DFT results

Si-N cleavage reaction in silicon nitride wet etching by aqueous HF₂⁻ (model cluster Si(NH₂)₂(OH)-NHSiH₃), 1 more explicit water molecule(s), etchant 1 M, non-lowest associative channel by ωB97M-V/C-PCM//B3LYP-D4 (remark: this method missed its lab check; with so few waters the barrier may be far off; ωB97M-V's Si-N barriers are far below those from measured etch rates) => ΔG‡(25 °C, largest rise from reactants or any earlier minimum) 78.0 kJ mol⁻¹
wurtzite AlN (P63mc), C on N's site next to Hf on Al's site, charge -1, spin 1/2, about Cs symmetry, nucleus: Al with 4 N at 1.85 to 1.90 Å, 5.32 Å from the atom with the most spin, mean of 2 alike by r²SCAN on HSE06 geometries => site spin magnetisation (Voronoi-cell integration) 0.007 electrons